Computed values

RuO4 on the bare ruthenium (0001) surface, associative (non-dissociative) adsorption at 0.99 nm⁻² by r²SCAN+rVV10 (remark: partly dissociated, with a bond stretched by over 18%; at best metastable, as a reacted form is lower in r2SCAN+rVV10) → min d(Ru–Ru) (adsorbate–substrate) 2.41 angstrom, minimum O-Ru distance between adsorbate O and surface Ru 2.03 angstrom, largest change in ruthenium-oxygen bond length on adsorption 0.445 angstrom